Simulation summary

We ran DFT-r2SCAN on an ε-Cu3Sn(001) slab (No. 59) (film 9.6 angstroms in thickness) and found that its specific surface energy is 0.87 J/m².
When a Li2TlAsS4(100) slab (No. 121) (film 16.5 angstroms in thickness) is calculated with PET-MAD-S 1.6 (machine-learned potential), the specific surface energy is 0.26 J/m².